Simulation summary

Formula	Space group	Theory	E_form [eV per atom]
Rb₂Mg₅Ga₃	I4/mmm	r²SCAN	-0.09
SrCaCrNbO₆	Pc	r²SCAN+U	-3.12
Fe9Ga2O12	P-1	r²SCAN+U	-1.56
AgInSiTe₄	I4̄	r²SCAN+rVV10	-0.22
BeSiP2	I-42d	r²SCAN	-0.45
Sr3Ga4O9	P-1	r²SCAN	-2.55
K2Ni3Ge5O14	P-1	r²SCAN+U	-1.79
TlMn₃S₆	P3̄m1	r²SCAN	-0.73
Tb2Te3	Fddd	HSE06	-1.68
magnesium orthotellurate (Mg₃TeO₆)	R3̄	r²SCAN	-2.37
NbPd₆Tl	P4/mmm	r²SCAN	-0.38
B11 ZrAg	P4/nmm	r²SCAN	-0.12